Q: What does DFT-LDA give for a neutral interstitial Ar atom in Ca3N3Ta (No. 63) (28-atom cell, from the pure elements) (remark: doubtful: it includes the strain energy of another functional's geometry)?
A: The formation energy E_f is 3.6 eV.